Computed values

Mo5Ge (Cmmm, orthorhombic) by PBEsol -> calculated E_gap 0.00 eV